First-principles data

PBEsol predicts that rhombohedral ordered Cs₀.₅Na₀.₅O₄I [R3̄m] has an elastic constant C33 of 33.31 GPa, an elastic constant C44 of 4.38 GPa, a Poisson's ratio (Hill average) of 0.311, a longitudinal speed of sound in a polycrystal of 2.365 km/s, a transverse speed of sound in a polycrystal of 1.239 km/s and an elastic Debye temperature of 156.4 K.
PBE predicts that a sheet of WVS₂Se₂ (uniaxial strain of +1% in the sheet plane, transverse to the shortest primitive vector) (remark: doubtful) has a work function of 5.8 eV.
PBE gives antifluorite Mg2Ge [Fm-3m] (at 2 GPa) a mean electron effective mass of 0.22 electron masses. Experiment gives Mg2Ge (Fm-3m) at ambient pressure an electron mass of 0.18 m_e (density-of-states).
PET-OMAD-S (machine-learned potential) predicts that cubic perovskite lanthanum aluminum oxide (+0.75% (001) biaxial strain) has an energy relative to the unstrained cell of 1.370 meV/atom and a mean in-plane stress, positive in tension of 2.699 GPa.
LDA predicts that monoclinic ordered CoGe₀.₄Si₀.₆ [C2/m] has a density of states within about 0.2 eV of the Fermi level of 0.716 states/eV per atom, a spin polarisation near the Fermi level of -4.59 % and a largest spin moment on one atom of 0.408 μB.
PBE+U predicts that CsK2CoF5 [P4/mbm] has a lattice constant a of 7.463 Å and a lattice constant c of 6.315 Å.
PET-OMat-S (machine-learned potential) predicts that tetragonal titanium trialuminide [I4/mmm] (constrained to the ZrAl₃ lattice) has a shear modulus (Hill average) of 50.99 GPa, a Young's modulus (Hill average) of 122.8 GPa, an elastic constant C11 of 136.6 GPa, an elastic constant C12 of 42.07 GPa, an elastic constant C13 of 33.27 GPa and an elastic constant C33 of 132.5 GPa. Experimentally, unstrained TiAl3 (D0_22, I4/mmm) has a Young's modulus of 215.7 GPa. Experimentally, unstrained TiAl3 (tI8, I4/mmm) has a shear modulus of 93 GPa (polycrystal, average of single-crystal constants).
PBEsol gives trigonal GaInNSb [P3m1] a formation energy of 0.0 eV per atom.